First-principles data

[PET-OMAD-S (machine-learned potential)] ordered Ge0.9Si0.1 in I-4: bulk modulus = 67 GPa
[r2SCAN meta-GGA] SnIn2SrO6 in R-3: bulk modulus = 97 GPa
[DFT (PBEsol)] IrTiSr2O6 in C2/m: bulk modulus = 193 GPa
[PET-OMat-S (machine-learned potential)] PbSrBa2Te4 in P2/m: bulk modulus = 31 GPa